Computed values

Formula; Symmetry; System; Method; Remark; WF [eV]; observed
Rh3Ga; Pmmn; (100)-oriented surface, film 6.6 angstroms in thickness; SOGGA; -; 4.87; -
Pt3Cu4; C2/m; (100)-oriented surface, film 10.4 angstroms in thickness; r2SCAN+SOC; -; 4.80; -
ScHf5C6; C2/m; (010)-oriented surface, film 9.8 angstroms in thickness; HSE12s; -; 3.77; -
Co4PtNi; P6/mmm; (11-20) surface, 6.0 Å film; DFT (PBEsol); -; 5.08; -
Cr2PdTe6; -; neutral Cr vacancy defect in a sheet, 36 atoms/cell; DFT (PBEsol); -; 4.75; -
MnFeCoNi; I-4m2; (100)-oriented surface, film 6.9 angstroms in thickness; TASK; doubtful; 4.15; -
Hf3Ti2Se8Te2; -; S substituting for Se (site 1 of 8) in a sheet, 1 in 16; DFT (PBEsol); doubtful; 5.13; -
WO2; Fm-3m; (111) surface, 14.1 Å film; vdW-DF3-opt2; -; 3.83; WO2 (P21/c): work function 4.95 eV
Sc5ZrN6; C2/m; (010)-oriented surface, film 4.8 angstroms in thickness; HSE06 hybrid DFT; -; 2.54; -
TaV2N; C2/m; (001)-oriented surface, film 11.3 angstroms in thickness; HLE17; doubtful; 3.73; -
Zr2TaC2N; P3m1; (11-20) surface, 4.8 Å film; DFT (PBEsol); -; 3.57; -
SrAuBi2; P4/nmm; (100)-oriented surface, film 9.5 angstroms in thickness; vdW-DF3-opt1; -; 3.75; -